Calculated properties

[HISS] ordered Cd0.75Zn0.25S [Amm2]: computed largest E_g near the Fermi energy = 2.700 eV, computed energy separation between the highest filled and lowest empty states = 2.700 eV
[DFT-r2SCAN] Ba4Cu3O6Se [Im-3m], neutral interstitial O (O_{i}), 28-atom cell, μ_i = μ_i(pure element): formation enthalpy = -0.72 eV
[DFT-PBEsol] Cs4BeP2 [R-3m], (10-10) surface, 5.2 Å film: surface energy σ = 0.23 J/m²
[r²SCAN+D3(BJ)-ATM] CuZrF6 [C2/m]: computed bandgap energy = 0.93 eV
[DFT-PBEsol] Al3Zr2 [Fdd2], W on the Zr site (WZr), 1 out of 12: density of states N(E) averaged over approximately E_F ± 0.4 eV = 0.473 states/eV per atom
[DFT-r2SCAN] Co17Sb [Amm2], near pair: density of states N(E) averaged over approximately E_F ± 0.4 eV = 0.827 states/eV per atom, spin polarisation near the Fermi level = -63.99 %, M_tot per cell = 58.57 μB, maximum site-projected spin moment = 1.915 μB, energy of the pair relative to the two isolated defects = 0.587 eV
[DFT-r2SCAN] BaGaLiP2 (1 0 0) surface [C2/m], film thickness 10.8 Å: computed bandgap energy = 0.78 eV
[DFT-HSE06] AuSiSr [P-6m2], Cd on the Au site (CdAu), 1 out of 8: substitution energy = 0.85 eV
[WC] BaCoO8Se2 [C2/m]: maximum site-projected spin moment = 2.528 μB
[BEEF-vdW] In7MgSr2 [P-4m2], neutral interstitial C (C_{i}), 30-atom simulation cell: density of states N(E) averaged over approximately E_F ± 0.4 eV = 0.353 states/eV per atom
[optPBE-vdW] Al7Cu4NiO16 [C222_1], intermediate defect pair (remark: doubtful: it includes the strain energy of another functional's geometry): energy of the pair relative to the two isolated defects = 0.119 eV
[DFT-HSE06] CrPS3Te [C2/m], sheet, 2 layers (remark: doubtful): reciprocal of the direction-averaged inverse hole effective mass = 1.354 m_e
[DFT-HSE06] Al2Au2Sr (1 0 0) surface [P4/nmm], film thickness 6.7 Å: computed bandgap energy = 0.00 eV
[mTASK] InAl3N3As [Pm]: density of states N(E) averaged over approximately E_F ± 0.4 eV = 0.026 states/eV per atom
[DFT-PBEsol] B2PSb (11-20) surface [R3m], film thickness 5.2 Å: work function = 5.36 eV
[r²SCAN+D3(BJ)-ATM] chalcopyrite BCuSe2 [I-42d]: heat of formation = -0.19 eV atom⁻¹
[DFT-PBEsol] ordered SrMg0.5Zn0.5 (11-20) surface [R3m], film thickness 4.7 Å: surface energy σ = 0.51 J/m²
[rev-vdW-DF2] Au4Nb (1 0 1) surface [I4/mmm], film thickness 8.6 Å: computed bandgap energy = 0.00 eV
[DFT-PBEsol] Ga5Hf2 (1 0 0) surface [P4/mbm], film thickness 9.3 Å: computed bandgap energy = 0.00 eV
[SOGGA] Ru3Ti5 [P4/mmm] (remark: doubtful: it includes the strain energy of another functional's geometry): heat of formation = -0.57 eV atom⁻¹
[DFT-HSE06] C6HfTa5 [P4/mmm], neutral Hf-on-Ta antisite (HfTa) (site 2 of 3), 48-atom cell, μ_i = μ_i(pure element) (remark: doubtful: it includes the strain energy of another functional's geometry): formation enthalpy = -0.79 eV
[DFT (LDA)] Cu2PuSi2 (1 0 0) surface [I4/mmm], film thickness 7.9 Å (remark: not the ground state): work function = 4.23 eV
[DFT-r2SCAN] HMnCl3, Cu substituting for Mn in a sheet, 1 in 6 (remark: not the ground state): a-axis length = 3.620 Å, b lattice parameter = 9.159 Å, geometric thickness (center to center of the outermost atoms) = 4.806 Å, doped-site bond distance d_avg, averaged over the 6 nearest neighbours = 2.497 Å, per-atom area change ΔA/A_0 = -1.151 %
[DFT-PBEsol] AgCd2InS4 [Cm]: incompressibility = 60 GPa